Calculated properties

PBE run on trigonal Na₃Tl₂Te in #164 finished: formation enthalpy = -0.33 eV per atom